Within r2SCAN+rVV10, initially bare diamond(100), with symmetric dimers (2×1), after adsorbing 15.8 HF per nm² (1.01 nm² cell) (remark: r2SCAN+rVV10's magnetism here may be an artefact) is found to have a number of broken back bonds in the cell of 0.

crystalline GaAs (F-43m) containing 6.25 Zr_Ga impurities per hundred Ga sites (1.4×10²¹ cm⁻³) (periodic array of neutral dopants, at the undoped r2SCAN lattice, no spin-orbit coupling) was studied in TASK on r2SCAN geometries (remark: not checked against measurements), where its computed change in the band gap on doping (between the host-like band edges) equals 0.338 eV.

Within PBEsol on r2SCAN geometries, Hf diffusion via vacancies in OsAl (space group Pm-3m) (starting from Hf on Os's site and a vacancy of Os, whose lowest pair has Hf moved to Al's site) (remark: not checked against measurements; the host rearranges differently round the pair and the lone vacancy) is found to have a solute-vacancy binding energy (positive if they attract) of 0.54 eV.

Within ωB97M-V without VV10//ωB97X-D3(BJ), gaseous Ti(NMe2)3(SMe) (name: tris(dimethylamido)(methanethiolato)titanium) is found to have a dipole moment of 2.54 D.

Within r2SCAN+rVV10, the etch step *ZnF + *O + HF(g) + H2O(g) → *ZnF-F + *O-H + H2O(g), where F is shared with Zn and Zn (HF splitting its H-F bond over ZnF and O, with H2O as the proton's relay) on wurtzite-phase ZnO(10-10) after fluorination, at 11.9 F per nm² (at a site with one Zn that starts bonded to O at 1.88, O at 1.93, O at 1.99 and F at 2.05 Å, 1.34 nm² cell) (remark: the surface is metastable, as it has a lower form) is found to have a change in the cell's outward dipole (after the step, with any gaseous product gone, from the surface before the step) of 0.15 e Å.

Within detailed balance with unit sticking on rev-vdW-DF2, Al(C2H5)2(acac) adsorbed on Al/Cu-terminated θ-CuAl2(101) (acac: acetylacetonate) (remark: this method missed its lab check on binding energies) is found to have a log10 of the desorption rate constant in s⁻¹ (200 °C) of 7.5, a log10 of the desorption rate constant in s⁻¹ (300 °C) of 9.7 and a log10 of the desorption rate constant in s⁻¹ (400 °C) of 11.3.

Within DFT-r2SCAN, oxygen displaced off-center from the silicon lattice site in NiSi (space group Pnma) is found to have a relaxation volume (192-site supercell) of 2.0 Å³, a distance from the defect atom to the nearest Si atom of 1.73 Å, a displacement of the O defect atom from the center of its site of 1.44 Å and a Bader charge of the O defect atom of -1.40 e.

Al on Si's site next to Mg on Si's site in β-Si3N4 (space group P63/m) (charge 0, spin 1/2, about C1 symmetry, nucleus: N with 2 Si at 1.63 to 1.66 Å and 1 Mg at 1.92 Å, 3.07 Å from the atom with the most spin) was studied in DFT-HSE06, where its isotropic ¹⁴N hyperfine coupling a equals 2.64 MHz, its axial ¹⁴N hyperfine coupling b (A∥ = a + 2b) equals 1.72 MHz, its quadrupole coupling eQVzz/h of ¹⁴N equals 1.37 MHz, its field-gradient asymmetry η equals 0.65, its net spin on the atom (in its Voronoi cell) equals 0.031 electrons and its net s spin on the atom (in its PAW sphere) equals 0.001 electrons.